optB88-vdW//rev-vdW-DF2 predicts that Ru(CO)₄ on the (0001) surface of ruthenium precovered with 7.9 oxygen atoms per nm² (in-plane cell area 1.02 nm²) (remark: the same calculation in rev-vdW-DF2 missed its lab check on clean surfaces) has a binding energy to the surface (negative if bound) of -2.63 eV.
DFT-HSE06 gives interstitial O in amorphous In-Ga-Zn oxide (In:Ga:Zn = 3:1:2) (at a site where it rests at charge 0 as a peroxide ion, with O bonded to Zn at 2.16 Å, In at 2.21 Å, In at 2.40 Å, and O bonded to In at 2.12 Å, In at 2.25 Å, Fermi level at the conduction band minimum, against ½O2) (remark: a learned potential made the glass; not checked against measurements, and a related check on crystals missed; a single hole may be bound too weakly; one site in one model; includes a lasting rearrangement of the glass) a formation energy at charge -1 of 0.16 eV.
CCSD(T)//ωB97X-D3(BJ) gives gaseous HfF4 (name: hafnium tetrafluoride) (remark: not checked against measurements) a vertical ionization potential of 15.42 eV, an adiabatic ionization energy of 14.34 eV, an EA_adiab of 0.41 eV and a vertical photodetachment energy of the anion of 2.05 eV.
ωB97X-D3(BJ) gives the gas-phase reaction HfCl4 + C6H5OH → Hf(OC6H5)Cl3 + HCl (second reactant: a molecular model of a phenolic hydroxyl; surface modeled: an oxidised carbon mask, or a resist) an entropy change of the reaction at 298 K and 1 bar of 3.5 J/(mol K) and a ΣZPE(products) − ΣZPE(reactants) of -12.6 kJ mol⁻¹.
LAK on r2SCAN geometries predicts that an H on metal at an O vacancy holding two H (charge 0) in amorphous In-Ga oxide (In:Ga = 1:5) (remark: such values missed their lab check, which had only other elements; a learned potential made the glass) has a mean abs(C_Q) for ²H over 4 sites of 0.084 MHz, a smallest absolute ²H quadrupole coupling constant C_Q among 4 sites of 0.066 MHz, a ²H nuclear quadrupole coupling constant C_Q (absolute value, maximum over 4 sites) of 0.095 MHz and a spread (1 s.d.) in the absolute value of the nuclear quadrupole coupling constant C_Q of ²H among 4 sites of 0.013 MHz.
ωB97X-D3(BJ) gives gaseous CoBr(CO)3⁻ (doublet, anion of: bromotricarbonylcobalt) a zero-point energy EZP of 0.653 eV, a lowest normal-mode frequency (harmonic) of 43 cm⁻¹ and a highest harmonic frequency ω_max of 2111 cm⁻¹.
harmonic transition-state theory on r2SCAN+rVV10//rev-vdW-DF2 predicts that the reaction CH3NH2* → CH2NH2* + H* on Si-terminated ZrSi2(021) (axes c < a < b) (remark: the same calculation in rev-vdW-DF2 missed its lab check on barriers) has a lg(k_fwd/s⁻¹) at 200 °C of 1.4, a lg(k_fwd/s⁻¹) at 300 °C of 3.2, a lg(k_fwd/s⁻¹) at 400 °C of 4.6, a 300 °C reverse rate constant per site at unit coverages, log10(k/s⁻¹) of -4.1 and a log10 of the reactive sticking coefficient at 300 °C of -4.3.
TASK gives Ni₂ZrAl in No. 225 (remark: not checked against measurements; the lattice has imaginary phonons at 295 K in one or more functionals) a SF, summed over both spins of 32.3 Å⁻², an average carrier speed at the Fermi level of 4.27 ×10⁵ m/s and a DOS at EF of 0.718 states/(eV atom).
rev-vdW-DF2 predicts that solid Zr2(thd)2(OiPr)6 (molecular crystal, space group P-1, 1 formula unit per primitive cell, an ordered model of a disordered crystal) has a D_calc of 1.272 g/cm3 and a lowest optical phonon frequency at Γ of 33 cm⁻¹.
PBEsol + Landauer transport gives the fcc Cu(111) / about 10 Å of melt-quenched Ta2N / fcc Cu(111) junction (the lowest in energy of 3 small samples, listed from the bottom up, close-packed rows parallel, the two leads twinned) (remark: the same calculation in r2SCAN missed its lab check on sharp joins of pure metals; a learned potential made the glass) a specific resistance of 2.63 fΩ m², a mean electron reflection probability of 74.6 % and a Landauer conductance per unit cross-sectional area of 0.2834 ×10¹⁵ S/m².
DD-r2SCAN gives a substitutional Co dopant in Si-I (spin-polarized, total moment 1 μB at charge state 0 and 2 μB at charge state -1) (remark: may be a broken-symmetry spin state; such barriers missed their lab check, and real ones can be far lower) a Marcus barrier for electron capture in charge state 0 of 0.43 eV and an activation barrier for capture of a hole at charge -1, Marcus model of 0.44 eV.
DFT-PBEsol predicts that Al at the Σ5 (001) twist GB in fcc Ir (one segregated atom for every 0.74 nm² of boundary) (remark: only its sign in r2SCAN was checked against measurements) has a Rice-Wang strengthening energy per solute atom (positive = strengthening, negative = embrittling), solute in its most stable site on either fracture surface of -0.38 eV.
B3LYP-D4/C-PCM with no outer waters gives [WF₅(OH)] in aqueous solution (octahedrally coordinated, singlet spin state) an oxygen–hydrogen bond length for the most positive hydrogen of 0.974 Å, a zero-point energy of 63.2 kJ mol⁻¹ and a number of atoms directly bonded to the tungsten atom of 6.
r2SCAN+rVV10//rev-vdW-DF2 gives HCl adsorbed on the Co (0001) facet (remark: the same calculation in rev-vdW-DF2 missed its lab check on binding energies) a ΔG_ads (harmonic approximation, 200 °C, 10 Pa) of 0.63 eV, a ΔG_ads (harmonic approximation, 300 °C, 10 Pa) of 0.82 eV and a ΔG_ads (harmonic approximation, 400 °C, 10 Pa) of 1.00 eV.
transition-state theory on rev-vdW-DF2//r2SCAN+rVV10 predicts that the reaction MoO2Cl2 → MoO2Cl* + Cl* at a full inhibitor layer of ethanol (bound by EtOH → C2H5O* + H*; 5.1 per nm²) on bare C54-TiSi2(001) (1.57 nm² cell, gas at 10 Pa) (remark: not checked against measurements; from a constrained structure, not a true saddle; the slab has a lower form; the top may be a constrained point on the way into the layer; with estimated vibrations) has a log10(k/s⁻¹) from the adsorbed state at 400 °C of 8.6.
rev-vdW-DF2 predicts that substitutional Ta at a site 4.5 Å below the Pd(111) surface (remark: this method missed its lab check on pure metals) has a reaction energy ΔE for host + Ta(s) → Ta-substituted host + Pd(s) of -3.16 eV.